DFT results

| Compound | System | Functional | Remark | Polarisation switching barrier [meV per formula unit] |
|---|---|---|---|---|
| wurtzite GaN containing 16.7 at.% scandium relative to total cations | (0001) epitaxial film, biaxial strain of -3%, alloy modelled by one Ga40Sc8N48 SQS, spatially uniform P reversal passing through hexagonal BN-like layers | HSE06 on r²SCAN+rVV10 geometries | not checked against measurements | 589.3 |